Computed values

1. Hf4Zr3ScSi4Ge4 [Cm]: DFT (PBEsol) volume 17.5 A^3/atom